Calculated properties

| compound | space group | case | method | remark | result |
|---|---|---|---|---|---|
| Sc₂FeCo₃ | R-3m | (0001) plane strained biaxially by +1.6%, remaining dimensions unchanged | WC | - | net magnetic moment μ 0.7 μ_B/atom |
| PbGe₃ | P-4m2 | (110) biaxial strain, ε = -0.5% | DFT-HSE06 | - | N(E) within ~0.2 eV of EF 0.037 states/eV per atom |
| Y2MnS4 | Fd-3m | - | rSCAN | doubtful: it includes the strain energy of another functional's geometry | E_f -2.0 eV per atom |
| Zn₃P₂O₈ | P-1 | uniaxial [010] strain of -2.25% | DFT-HSE06 | - | calculated minimum direct band gap 5.583 eV; harmonic average of the effective mass of holes over crystal directions 1.775 mₑ; strain energy per atom 1.380 meV atom⁻¹; σ_uniaxial (tensile > 0) -1.663 GPa |
| CuScSnSe₄ | Imma | - | DFT-PBEsol | - | 589 nm reflectivity 36.63 %; refractive index n (λ = 589 nm) 3.401; imaginary refractive index (589 nm) 1.449; refractive index n (λ = 193 nm) 1.549; imaginary refractive index (193 nm) 1.995 |
| ScO2 | C2/m | - | DFT-HSE06 | - | shortest O nearest-neighbour distance 1.424 Å; maximum first-shell bond length around oxygen 2.124 Å |
| Cd5PbS3Se3 | P3m1 | - | DFT-PBEsol | - | E_f -0.5 eV per atom |
| Hg2C | Fm-3m | - | DFT-PBEsol | - | N(E) within ~0.2 eV of EF 0.326 states/eV per atom; Fermi-surface average of vF 4.620 10⁵ m/s |
| C10H6O6 | C2/c | at 1.5 GPa | evGW0@r2SCAN | - | calculated minimum direct band gap 4.816 eV |
| Nb2W2CN2 | Imm2 | - | SevenNet-0 (machine-learned potential) | - | E_f -0.5 eV per atom |
| Pd₈Zn₂P | C2/m | - | PET-OMat-S (machine-learned potential) | without LO-TO splitting | ω_max(Γ) 397 cm⁻¹ |
| RbYIn₂I₆ | R3 | - | SevenNet-l3i5 (machine-learned potential) | doubtful: it relaxed to a cell whose proportions differ from the given one's by over 8%; without LO-TO splitting | ω_max(Γ) 137 cm⁻¹ |
| BaCaRuBO6 | F-43m | - | SevenNet-l3i5 (machine-learned potential) | not the ground state | lowest q = 0 optical phonon frequency ν_opt (minus sign if imaginary) -693.9 cm⁻¹ |
| SiSn | P3m1 | - | GFN1-xTB (tight binding) | - | volume 28 Å3/atom |
| Mg3Ag2P2S | P4/mmm | at 16 GPa | LAK | - | N(E) within ~0.2 eV of EF 0.369 states/eV per atom |
| InAl₃PAs₃ | P3m1 | - | DFT-HSE06 | - | calculated minimum direct band gap 1.842 eV |